## Sn2SiGe3 (space group No. 8)
DFT-PBEsol results
remark: doubtful: it includes the strain energy of another functional's geometry
formation energy from the elements: 0.1 eV per atom

## zirconium dioxide (ZrO2) (space group No. 62)
DFT-r2SCAN results
remark: doubtful: it includes the strain energy of another functional's geometry
formation energy from the elements: -3.6 eV per atom
expt.: ZrO2 (phase not stated): formation enthalpy = -1080 kJ/mol (298 K)

## CsKPdBr4 (space group No. 47)
DFT-r2SCAN results
formation energy from the elements: -1.5 eV per atom

## chalcopyrite copper gallium selenide
DFT-PBE results
formation energy from the elements: -0.5 eV per atom
expt.: formation enthalpy = -316.6 kJ/mol

## CoAuGeSi (space group Pmn21)
MACE-MPA-0 (machine-learned potential) results
formation energy from the elements: 0.0 eV per atom

## NbTiS4 (space group No. 31)
DFT (LDA) results
remark: doubtful: it includes the strain energy of another functional's geometry
formation energy from the elements: -1.2 eV per atom

## Ta2WCN2 (space group Amm2)
PET-OMAD-S (machine-learned potential) results
formation energy from the elements: -0.8 eV per atom

## SiGe5N8 (space group I-4)
PET-OMat-S+D3(BJ) (machine-learned potential) results
formation energy from the elements: -0.3 eV per atom